Calculated properties

PBEsol on HSE06 geometries predicts that the Re_Ga defect in InGaZnO4 (P2/m, monoclinic) (Ga and Zn ordered in rows, charge +3, spin 1/2, about Cs symmetry, nucleus: In with 6 O at 2.14 to 2.38 Å, 3.74 Å from the atom with the most spin) (remark: the isotropic part lacks core polarization) has an isotropic hyperfine coupling constant a_iso for ¹¹⁵In of 41.5 MHz and a ¹¹⁵In anisotropic HF coupling A_aniso (A∥ = A_iso + 2A_aniso) of 4.95 MHz.
HSE predicts that polar orthorhombic (Pca2_1) ZrO2, Al on 3.12% of cation sites, Sc on 3.12% of cation sites, compensating O vacancies on 1.56% of O sites (σ = 0, Zr30AlScO63 SQS (one configuration), monodomain, direction 1 = longest axis, direction 3 = +P defined from the fluorite structure) (remark: not checked against measurements) has a stiffness matrix element C11 of 320 GPa, a stiffness matrix element C22 of 389 GPa, a stiffness matrix element C33 of 394 GPa, a stiffness matrix element C23 of 128 GPa, a stiffness matrix element C13 of 94 GPa and a stiffness matrix element C12 of 123 GPa.
ωB97M-V//r²SCAN+rVV10 predicts that the reaction O-H* + SiMe3(NHSiMe3) → O-SiMe3* + SiMe3(NH2) (SiMe3(NHSiMe3) = hexamethyldisilazane) on amorphous HfO2 with 6.7 OH/nm² (1.19 nm² supercell) (remark: r2SCAN+rVV10 missed its lab check on barriers; a lower path may exist; one patch of a glass that a learned potential made) has an E_TS − E_IS, with the adsorbed state as initial state (IS) of 0.98 eV and an E_TS − E(separated reactants) of -0.16 eV.
transition-state theory on rev-vdW-DF2//r²SCAN+rVV10 predicts that tricarbonyl(trimethylenemethane)ruthenium adsorbed on a full inhibitor layer of butanethiol (bound by BuSH + OH* → C4H9S* + H2O; 3.8 per nm²) on non-crystalline RuO2 skin on Ru(0001) carrying 3.8 OH groups per nm² (native oxide of ruthenium, modelled) (1.57 nm² supercell) (remark: not checked against measurements; its electronic state is in doubt; one patch of a glass that a learned potential made; with estimated vibrations) has a log10 of the molecular desorption rate constant in s⁻¹ at 150 °C of 12.5.
transition-state theory on rev-vdW-DF2//r²SCAN+rVV10 gives the reaction MoCl5 → MoCl4* + Cl* (dissociative adsorption) on bare TiN(100) facet (1.16 nm² surface cell) (remark: r2SCAN+rVV10 missed its lab check on barriers; its electronic state is in doubt) a log k (base 10, s⁻¹) referenced to the adsorbed state, T = 100 °C of 1.2, a log k (base 10, s⁻¹) referenced to the adsorbed state, T = 200 °C of 3.7, a log k (base 10, s⁻¹) referenced to the adsorbed state, T = 300 °C of 5.3 and a log k (base 10, s⁻¹) referenced to the adsorbed state, T = 400 °C of 6.4.
r²SCAN gives an O atom (bonded to 1 In, 1 Ga and 1 Zn at 1.80 to 2.12 Å) in amorphous In-Ga-Zn oxide (In:Ga:Zn = 3:1:2) (defect-free, quenched sample 7) (remark: such values missed their lab check; a learned potential made the glass) a NQCC C_Q for ¹⁷O of 5.03 MHz and an electric-field-gradient (EFG) asymmetry η of 0.28.
HSE predicts that the B_Al defect in wurtzite AlN (P63mc, hexagonal) (lowest formation energy configuration for each q) (remark: not checked against measurements) has a (+/0) donor level above the valence band of 0.50 eV, a pressure coefficient of ε(+1/0) − E_V of -35 meV/GPa and a d(E_C − E_T)/dp, +1/0 level of 78 meV/GPa.
RPBE//r²SCAN+rVV10 predicts that the removal of one surface atom as MoCl5(g) on initially bare Mo(110), after adsorbing 14.3 Cl per nm² (0.84 nm² cell) (remark: not checked against measurements; a rebuilt layer, which a real surface needn't reach; an upper bound) has an E_removal (easiest site found, any ligands from the surface) of -1.11 eV.
rev-vdW-DF2 predicts that W(C2H5)F adsorbed on the W(110) surface (remark: this method missed its lab check) has a formation energy referenced to solid W and gas-phase CH4, HF and H2 of -0.05 eV.
RPBE on rescaled r²SCAN geometries gives a self-supporting film (orientation (110), thickness 1.24 nm) of RuSi (Pm-3m, cubic) (6 monolayers, 300 K, transport along [1-10]) (remark: not checked against measurements) a conductance per unit width in the ballistic limit (Fermi energy shifted by -0.2 eV) of 9.28 G₀/nm, a conductance per unit width in the ballistic limit (Fermi energy shifted by -0.1 eV) of 8.52 G₀/nm, a conductance per unit width in the ballistic limit (Fermi energy shifted by +0.1 eV) of 7.22 G₀/nm and a conductance per unit width in the ballistic limit (Fermi energy shifted by +0.2 eV) of 6.90 G₀/nm.
LAK predicts that hexagonal CuS (at the r2SCAN equilibrium geometry) has an areal ballistic conductance for transport normal to the (0001) plane of 0.146 ×10¹⁵ S/m², an areal ballistic conductance for transport normal to the (10-10) plane of 0.418 ×10¹⁵ S/m², an areal ballistic conductance for transport normal to the (11-20) plane of 0.423 ×10¹⁵ S/m² and an areal ballistic conductance for transport normal to the (10-11) plane of 0.411 ×10¹⁵ S/m².
r²SCAN+rVV10 predicts that Mo(CO)6 adsorbed on amorphous SiO2 with 2.1 OSiMe3 and 2.1 OH per nm² (coverage 0.69 per nm², intact) (remark: one small patch, and a learned potential made the glass; the surface is metastable, as it has a lower form) has a total Bader charge summed over the adsorbate atoms, net of nuclear charge of -0.03 e and an adsorption-induced vacuum level shift of 0.22 eV.
rev-vdW-DF2//r²SCAN+rVV10 predicts that the etch step H(g) → H (on the site's own Si), with the surface's Si-Si (the named bond) parted (the first reaction of H• near the Si-Si back bond of (*Si)2SiCl2; once the site has reacted with 1 Cl2) on Si(111), with one Cl on each top Si atom (1.15 nm² cell) (remark: not checked against measurements; an adsorbed atom starts beneath the surface; includes the strain of a crowded layer; its electronic state is in doubt; the path was followed in a higher electronic state) has a reaction energy from the separated reactants to the product of -2.58 eV.
r²SCAN+rVV10 gives a vdW trilayer of WSe2 (AbA, bottom), MoSe2 (CaC, middle) and WSe2 (AbA, top) (site letters run upward, cations lowercase and anions uppercase, layers constrained to equal in-plane lattice constants) (remark: not checked against measurements) a fraction of the CBM state localized on layer 2 from the bottom of 100 % and a fraction of the CBM state localized on layer 3 from the bottom of 0.00 %.
ωB97M-V/SMD//B3LYP-D4 gives Si-O bond breaking by HF2⁻(aq) in SiO2 modeled as a Si(OSiH3)2F-OSiH3 cluster (with 3 extra explicit water molecules and 1 M etchant, via an associative route) (remark: this method missed its lab check; B3LYP-D4 and ωB97M-V disagree, so the saddle may be misplaced) a gas-phase electronic energy term in the Gibbs free energy barrier ΔG‡ at 25 °C of -47.7 kJ mol⁻¹, a ΔΔG‡_solv (continuum model, 25 °C) of 19.3 kJ mol⁻¹, a zero-point component ΔE_ZPE of the Gibbs activation energy at 25 °C of 9.2 kJ mol⁻¹, a thermal enthalpy contribution to ΔG‡ at 25 °C of -4.4 kJ mol⁻¹ and a -TΔS term in the Gibbs free energy barrier at 25 °C of 68.1 kJ mol⁻¹.
r²SCAN ΔSCF on r²SCAN+rVV10 geometries predicts that an O atom (bonded to C, and to Al of the surface) of intact adsorbed benzaldehyde on amorphous Al2O3 with 7.2 OH groups/nm² (surface coverage 0.90 nm⁻²) (remark: not checked against measurements; one small patch, and a learned potential made the glass; the surface is metastable, as it has a lower form) has an initial-state part of the O 1s shift (relative to O bonded to C in gaseous benzaldehyde) of 1.55 eV.
scalar-relativistic MP2 predicts that an isolated neutral Li–Al atom pair (pair energy minus the sum of the isolated-atom energies, lowest state found) (remark: not checked against measurements) has an interatomic potential at 1.2 Å of 8.697 eV, an interatomic potential at 1.3 Å of 6.513 eV, an interatomic potential at 1.4 Å of 4.856 eV, an interatomic potential at 1.5 Å of 3.569 eV, an interatomic potential at 1.6 Å of 2.568 eV and an interatomic potential at 1.8 Å of 1.219 eV.
r²SCAN + spin-orbit coupling predicts that V3CAs (Cmcm, orthorhombic) (r2SCAN cell and atomic positions, with b > c > a) has an areal ballistic conductance for transport normal to the (001) plane of 0.597 ×10¹⁵ S/m², an areal ballistic conductance for transport normal to the (100) plane of 0.630 ×10¹⁵ S/m², an areal ballistic conductance for transport normal to the (010) plane of 0.458 ×10¹⁵ S/m², an areal ballistic conductance for transport normal to the (110) plane of 0.617 ×10¹⁵ S/m², an areal ballistic conductance for transport normal to the (101) plane of 0.655 ×10¹⁵ S/m² and an areal ballistic conductance for transport normal to the (011) plane of 0.588 ×10¹⁵ S/m².
r²SCAN+rVV10 predicts that tetragonal (P42/nmc) ZrO2:Sm with Sm at a cation-site fraction of 18.8% and compensating V_O at an O-site fraction of 4.69% (zero stress, one Zr26Sm6O61 special quasirandom structure (SQS)) (remark: this method missed its lab check; the tetragonal cell is distorted, and is tetragonal only on average; the cell is held, and may deform if free; nearer to cubic than to tetragonal) has a one third of the trace of the static dielectric tensor at fixed strain of 43.0, a minimum principal value of the static relative permittivity tensor at fixed strain of 31.1, an ε_2^S (static, ε_1^S ≤ ε_2^S ≤ ε_3^S, principal values) of 41.7 and a largest principal static dielectric constant at fixed strain of 56.2.
B3LYP-D4/C-PCM predicts that the second transition state in the aqueous cleavage of the Si-N bond of SiH(NH2)2-NHSiH3 (a cluster model of hydrogen-rich nitride or polysilazane) by HF with H3O⁺ (3 further explicit waters, etchant at 1 mol/L, its parts already together, associative path; at this point: Si-O forms) has a Si–N(leaving group) distance of 1.724 Å, a modulus of the imaginary frequency ω_i of 79 cm-1, a length of the forming Si–O bond of 2.986 Å and an attack angle relative to the bond to the leaving group of 172 degrees.
r²SCAN+rVV10 predicts that the reaction Zn* + 2 HCl(g) + NH3(g) → Zn vacancy holding 2 H + ZnCl2(NH3)(g) at a top Zn atom (originally bonded to 3 O) on wurtzite-type ZnO(10-10), clean surface (1.34 nm² surface cell) (remark: not checked against measurements) has an overall reaction energy per removed atom of -2.10 eV.
scalar-relativistic MP2 gives an isolated neutral Mn–Ag atom pair (lowest-lying state found, unrestricted orbitals) (remark: unlike r2SCAN's) a net unpaired electron count at an internuclear distance of 0.5 Å of 4.
LAK on r²SCAN geometries gives an O atom (bonded to 4 Zn; 3.21 Å from the defect) at an O vacancy holding two H (charge 0; as two H on metals; the missing O was bonded to 1 Ga and 2 Zn; nearest metals Zn at 1.8 Å, Zn at 1.9 Å, Ga at 2.4 Å, Zn at 3.3 Å and Ga at 3.3 Å) in amorphous In-Ga-Zn oxide (In:Ga:Zn = 1:1:4) (remark: such values missed their lab check; a learned potential made the glass) a NQCC C_Q for ¹⁷O of 3.61 MHz.
LAK on r²SCAN geometries gives an In atom (bonded to 6 O; 3.90 Å from the defect) at interstitial H (charge -1; as H on metal; nearest metals In at 1.9 Å, Ga at 2.0 Å, Ga at 2.1 Å, Ga at 2.8 Å and Zn at 3.4 Å) in amorphous indium gallium zinc oxide with an atomic ratio of In:Ga:Zn = 4:2:3 (remark: such values missed their lab check, which had only other elements; a learned potential made the glass; usually not the lowest form at this charge) a ¹¹⁵In nuclear quadrupole coupling constant (C_Q) of 137 MHz.